Calculated properties

| formula | space group | case | experiment | functional | remark | result |
|---|---|---|---|---|---|---|
| La₂BiO₂ | I4/mmm | boron dopant on an oxygen site, substituted fraction x = 1/10 | - | r2SCAN meta-GGA | doubtful: a label or description may not fit the structure that was computed | mean distance from the doped site to its 4 nearest neighbours 2.526 Å |
| magnesium orthogermanate | Fd3̄m | silver dopant on a magnesium site, substituted fraction x = 1/16 | - | r2SCAN meta-GGA | - | net spin moment of the cell 1 μB; largest spin moment on one atom 0.443 μB |
| Ca4Ga2Al | R-3m | neutral Ca vacancy (7-fold site), 28-atom cell, from the pure elements | - | DFT (PBEsol) | - | defect formation energy 1.32 eV |
| ordered MgSnP₁.₅As₀.₅ | C2 | germanium dopant on a phosphorus site (site 1 of 2), substituted fraction x = 1/12 | - | HISS | doubtful | calculated widest gap near the Fermi level 0.819 eV |
| VPt3 | Pm-3m | - | VPt3 (phase not stated): ordered moment = 1 μB (for V, 1.7 K, atomically ordered) | LAK | - | density of states within about 0.4 eV of the Fermi level 0.791 states/eV per atom; spin polarisation near the Fermi level 49.57 %; largest spin moment on one atom 1.684 μB |
| La₂Ni₂Au | Cmmm | barium dopant on a lanthanum site, Ba doping level: 12.5% | - | BEEF-vdW | - | density of states within about 0.4 eV of the Fermi level 0.783 states/eV per atom |
| ScAu₈Ga₂ | P1̄ | - | - | DFT (PBEsol) | - | energy of formation -0.33 eV per atom |
| KAg₂FeV₂O₈ | P3̄ | neutral vanadium-on-silver antisite defect, 42-atom cell, μ_i = μ_i(pure element) | - | r2SCAN+rVV10 | not the ground state; doubtful: it includes the strain energy of another functional's geometry | defect formation energy -2.58 eV |
| TiSn₂S₂Te₂Se₂ | C2/m | - | - | r2SCAN+D3(BJ) | - | density of states within about 0.4 eV of the Fermi level 0.266 states/eV per atom; energy of mixing from TiSn2S2Se4 and TiSn2S2Te4 in the C2/m structure 9.574 meV/atom |
| Zr₅P₂S₄ | R3̄m | - | - | r2SCAN+D3(BJ) | - | density of states within about 0.4 eV of the Fermi level 0.348 states/eV per atom |
| Mg₃Co₄Si₄ | I4̄3m | zinc dopant on a magnesium site, substituted fraction x = 1/12 | - | r2SCAN meta-GGA | - | lattice constant a 6.834 Å; mean distance from the doped site to its 8 nearest neighbours 2.696 Å; change in volume per atom -0.385 % |
| ScCu₅ | P6/mmm | - | - | r2SCAN+D3(BJ)-ATM | - | energy of formation -0.14 eV per atom |
| Rb4SeTe | R-3m | - | - | MACE-MPA-0+D3(BJ) (machine-learned potential) | - | shear modulus (Hill average) 6.88 GPa; Young's modulus (Hill average) 17.82 GPa; elastic constant C11 28.24 GPa; elastic constant C12 12.29 GPa; elastic constant C13 9.10 GPa; elastic constant C33 17.78 GPa |
| ordered In₀.₅Ga₀.₅Se | Pmma | freestanding sheet, 2-layer | - | r2SCAN+D3(BJ) | - | ionization potential 5.79 eV |
| ordered InP₀.₆₂₅Sb₀.₃₇₅ | Cm | neutral antimony-on-phosphorus antisite defect (site 1 of 5), 32-atom supercell | - | AM05 | - | calculated gap between filled and empty levels 0.000 eV |
| In₃P₂As | P6₃mc | neutral arsenic-on-indium antisite defect (next to 3 As and 1 P), 36-atom cell, μ_i = μ_i(pure element) | - | r2SCAN meta-GGA | - | defect formation energy 2.06 eV |
| Sc₄Pt₂Ag (0001) | R3̄m | film 22.2 angstroms in thickness | - | r2SCAN meta-GGA | - | surface energy 1.10 J/m² |
| Be₃ZnTeS₃ | R3m | - | - | B1WC | - | energy of mixing from Be3ZnTe4 and Be3ZnS4 in the P-43m structure 76.16 meV/atom |
| ordered PbS₀.₂Se₀.₆Te₀.₂ (010) | Cm | film 6.5 angstroms in thickness | - | HSE06 hybrid DFT | - | ionization potential 4.89 eV |
| BiSb2As5Te6 | Pm | - | - | HSE06 hybrid DFT | - | volume 28.9 Å³ per atom |
| Sn₂InSbTe₅ | Cmc2₁ | freestanding sheet, number of layers: 1 | - | rVV10 | - | mean electron mass 0.40 electron masses |
| Ag₅Al (010) | Cmmm | film 18.1 angstroms in thickness | - | SOGGA | - | work function 4.27 eV |
| Sr₂MnAsO₆ | I4/m | neutral manganese monovacancy, 40-atom supercell | - | DFT (PBEsol) | - | calculated widest gap near the Fermi level 0.376 eV; calculated gap between filled and empty levels 0.376 eV |
| Sc₂Co₃Al (101̄0) | P6₃/mmc | film 4.3 angstroms in thickness | - | r2SCAN meta-GGA | - | density of states within about 0.2 eV of the Fermi level 0.715 states/eV per atom; spin polarisation near the Fermi level -21.30 %; largest spin moment on one atom 1.885 μB |
| Sn₂GeTe₄ | C2/m | - | - | HSE06 hybrid DFT | - | energy of formation -0.13 eV per atom |
| alpha2-trititanium aluminide | - | neutral aluminum monovacancy, Al-rich environment, 24 atoms per supercell | - | DFT (PBEsol) | - | defect formation energy 3.91 eV |
| LaCrS₃ | Pnma | phosphorus dopant on a sulfur site (next to 2 Cr), substituted fraction x = 1/24 | - | PET-OMat-S (machine-learned potential) | - | substitution energy 1.67 eV |
| Ca₂IrB | R3m | neutral iridium monovacancy, 28-atom supercell | - | mBEEF | - | density of states within about 0.4 eV of the Fermi level 0.571 states/eV per atom |
| lutetium scandium oxide (100) | Pnma | film 8.4 angstroms in thickness | - | TM | - | ionization potential 5.83 eV |
| Ni₂Ge₃O₈ | C2/m | - | - | DFT (PBEsol) | - | volume 10.1 Å³ per atom |
| Ti₂NbGe₆ (001) | C222 | film 13.5 angstroms in thickness | - | vdW-DF2 | - | density of states within about 0.2 eV of the Fermi level 0.707 states/eV per atom |
| K₂CdSnS₄ (100) | I4̄ | film 18.1 angstroms in thickness | - | DFT-LDA | - | ionization potential 5.91 eV |